Calculated properties

wurtzite InN (P63mc), +3% biaxial strain in the (10-10) plane, other dimensions held by DFT (PBEsol) → nearest-neighbor distance averaged over all atoms 2.192 Å, min. N–1NN distance 2.192 Å, longest N bond length in the first coordination shell 2.215 Å
orthorhombic Sb$_2$SSeI$_2$ (Pmn2$_1$), under +3.6% shear between [100] and [001] by PBE+D3(BJ) → nearest-neighbor distance averaged over all atoms 2.757 Å, min. I–1NN distance 3.110 Å, longest I bond length in the first coordination shell 3.172 Å
Pb2ZrSnO6 (P4/mmm), on the lattice of Ba2ZrSnO6 by DFT (PBE) → nearest-neighbor distance averaged over all atoms 2.261 Å, average of the 12 shortest interatomic distances from the Pb site 2.972 Å
TiSnS$_2$Se$_2$, free-standing 2D crystal by r2SCAN meta-GGA → nearest-neighbor distance averaged over all atoms 2.539 Å, thickness t measured between outermost atomic centres 3.183 Å, cell parameter a 3.608 Å, length of lattice vector b 6.427 Å, average of the 6 shortest interatomic distances from the Ti site 2.512 Å
MgSiO3 (Pbcn), -4.5% biaxial strain in the (010) plane, other dimensions held by DFT-LDA → nearest-neighbor distance averaged over all atoms 1.665 Å, min. Mg–1NN distance 1.933 Å, longest Mg bond length in the first coordination shell 2.168 Å
trigonal Mg$_2$Cd$_4$Se$_3$Te$_3$ (P3m1), at the lattice parameters of Mg$_2$Zn$_4$Se$_3$Te$_3$ by DFT (PBEsol) → nearest-neighbor distance averaged over all atoms 2.542 Å, average of the 4 shortest interatomic distances from the Cd site 2.602 Å
BaSb$_2$Te$_4$, free-standing 2D crystal, at the lattice parameters of PbSb$_2$Te$_4$ by DFT (PBEsol) → nearest-neighbor distance averaged over all atoms 3.097 Å, thickness t measured between outermost atomic centres 11.79 Å, average of the 6 shortest interatomic distances from the Ba site 3.385 Å
rhombohedral InGaO$_3$ (R32), biaxially strained by +2.4% in the (0001) plane, cell otherwise fixed by DFT (PBE) → nearest-neighbor distance averaged over all atoms 2.093 Å, min. O–1NN distance 2.047 Å, longest O bond length in the first coordination shell 2.153 Å
L10 PtZn (P4/mmm), biaxially strained by +2% in the (001) plane, cell otherwise fixed by DFT (PBE) → nearest-neighbor distance averaged over all atoms 2.725 Å, min. Pt–1NN distance 2.725 Å, longest Pt bond length in the first coordination shell 2.934 Å
cubic Y$_2$MnSe$_4$ (Fd$\bar{3}$m), at the lattice parameters of Y$_2$ZnSe$_4$ by DFT (PBE) → nearest-neighbor distance averaged over all atoms 2.634 Å, average of the 4 shortest interatomic distances from the Mn site 2.545 Å
pyrochlore-type lanthanum zirconate, uniaxially strained by +1% along [111], zero transverse strain by DFT (PBEsol) → nearest-neighbor distance averaged over all atoms 2.163 Å, min. La–1NN distance 2.330 Å, longest La bond length in the first coordination shell 2.638 Å
InGaAsSb (P3m1), on the lattice of InAlAsSb by DFT (PBE) → nearest-neighbor distance averaged over all atoms 2.595 Å, average of the 4 shortest interatomic distances from the Ga site 2.642 Å
cubic Pb$_2$HfSnO$_6$ (Fm$\bar{3}$m), at the lattice parameters of Pb$_2$TiSnO$_6$ by DFT (PBE) → nearest-neighbor distance averaged over all atoms 2.185 Å, average of the 6 shortest interatomic distances from the Hf site 2.028 Å
cubic RbO$_4$I (F$\bar{4}$3m), at 1.5 GPa by DFT (PBE) (remark: doubtful) → nearest-neighbor distance averaged over all atoms 2.091 Å
monoclinic Ge$_3$Sb$_2$S$_3$Te$_3$ (Cm), biaxially strained by +1.5% in the (100) plane, cell otherwise fixed by r2SCAN meta-GGA → nearest-neighbor distance averaged over all atoms 2.552 Å, min. Te–1NN distance 2.722 Å, longest Te bond length in the first coordination shell 3.419 Å
defect chalcopyrite cadmium indium telluride, at the lattice parameters of CdGa$_2$Te$_4$ by DFT (PBE) → nearest-neighbor distance averaged over all atoms 2.806 Å, average of the 4 shortest interatomic distances from the In site 2.809 Å
β-Fe$_2$PO$_5$ (I4$_1$/amd), uniaxially strained by +1% along [110], zero transverse strain by r2SCAN meta-GGA → nearest-neighbor distance averaged over all atoms 1.729 Å, min. Fe–1NN distance 2.059 Å, longest Fe bond length in the first coordination shell 2.081 Å
TaSiC2 (P-4m2), on the lattice of VSiC2 by DFT (PBE) → nearest-neighbor distance averaged over all atoms 1.898 Å, average of the 4 shortest interatomic distances from the Ta site 2.025 Å
Al2S3 (Cc), on the lattice of Ga2S3 by DFT (PBE) → nearest-neighbor distance averaged over all atoms 2.242 Å, average of the 4 shortest interatomic distances from the Al site 2.290 Å
Hf3TiO8 (Amm2) by DFT (PBE) (remark: doubtful) → nearest-neighbor distance averaged over all atoms 2.014 Å, average of the 4 shortest interatomic distances from the Ti site 1.970 Å
monoclinic GeCN$_2$O (P2$_1$), under +2.25% shear between [100] and [010] by DFT (PBEsol) → nearest-neighbor distance averaged over all atoms 1.511 Å, min. N–1NN distance 1.442 Å, longest N bond length in the first coordination shell 1.474 Å
trigonal SnTiNb$_2$S$_8$ (P3m1), at the lattice parameters of SnZrNb$_2$S$_8$ by PBE+D3(BJ) → nearest-neighbor distance averaged over all atoms 2.496 Å, average of the 6 shortest interatomic distances from the Ti site 2.443 Å
cohenite (iron carbide), uniaxially strained by +2% along [001], zero transverse strain by DFT (PBE) → nearest-neighbor distance averaged over all atoms 2.000 Å, min. C–1NN distance 1.982 Å, longest C bond length in the first coordination shell 2.020 Å
BaCaZr2O6 (P4/mmm) by DFT-LDA → nearest-neighbor distance averaged over all atoms 2.201 Å, cell parameter a 4.095 Å, unit cell dimension c 8.184 Å, average of the 6 shortest interatomic distances from the Zr site 2.047 Å